With HISS, we obtain for O interstitial near the m-HfO2(001)/a-SiO2 interface (0.1 Å into the amorphous SiO2 from interface 2, bonded to 2 Si at charge 0, bonded to 2 Si at charge -2) (remark: one site in one model; a metastable level in HSE06; includes a wider rearrangement of the stack; the defect moves or rebonds away from this site; its depth differs with its charge; the same calculation in HSE06 missed its lab check) a -1/-2 transition energy with respect to the valence-band top of monoclinic HfO2 of 0.79 eV.